The recoil ejection of AlCl2 from the surface of (110) surface of aluminum, initially bare, with 8.9 chlorine atoms added per square nanometer (AlCl₂ launched as a whole along the outward normal, its Al having 2 bonds to surface Cl and lying 1.66 Å below the outermost atom, 0.90 nm² surface cell, T = 0 K) was studied in r²SCAN molecular dynamics (remark: not checked against measurements; may be off, as the trajectory didn't conserve energy well), where its outward kinetic energy left to the AlCl3 once it has escaped (estimated after a recoil of 3.123 eV) equals 0.10 eV.